amorphous In-Zn-O with In:Zn = 1:1, Zn atom (bonded to 4 O; 3.24 Å from the defect) at an O vacancy (charge +2; the missing O was bonded to 1 In and 3 Zn; nearest metals Zn at 1.9 Å, In at 2.1 Å, Zn at 2.2 Å, Zn at 3.1 Å and Zn at 3.2 Å) by HSE06 on r²SCAN geometries (remark: such values missed their lab check; a learned potential made the glass) → ⁶⁷Zn NQCC (C_Q) 24.6 MHz
amorphous 1:1:4 indium-gallium-zinc oxide, Zn atom (bonded to 4 O at 1.91 to 2.13 Å), quenched, defect-free, sample ID 4 by LAK on r²SCAN geometries (remark: such values missed their lab check; a learned potential made the glass) → ⁶⁷Zn NQCC (C_Q) 23.7 MHz
amorphous InGaZnO4, Zn atom (bonded to 5 O; 3.97 Å from the defect) at interstitial H (charge -1; as a hydroxyl; nearest metals Ga at 2.3 Å, Ga at 2.4 Å, Zn at 2.4 Å, In at 2.6 Å and Zn at 2.7 Å) by LAK on r²SCAN geometries (remark: such values missed their lab check; a learned potential made the glass; it may ionize in a larger cell; metals trap two of the electrons, and in HSE06 such forms are almost never as stable as charge +1; includes a lasting rearrangement of the glass; the sign means little, as η is near 1) → ⁶⁷Zn NQCC (C_Q) -12.0 MHz
amorphous 3:1:2 indium-gallium-zinc oxide, Zn atom (neighbours O at 1.95, 1.98, 1.99 and 2.48 Å; H at 1.77 Å; nearest metal Zn at 2.89 Å; 1.77 Å from the defect) at interstitial H (charge -1; as H on metal; nearest metals Zn at 1.8 Å, In at 1.9 Å, Zn at 2.5 Å, In at 2.7 Å and Ga at 3.3 Å) by r2SCAN meta-GGA (remark: such values missed their lab check; a learned potential made the glass; usually not the lowest form at this charge; includes a lasting rearrangement of the glass) → ⁶⁷Zn NQCC (C_Q) 17.2 MHz, asymmetry parameter of the nuclear quadrupole interaction 0.75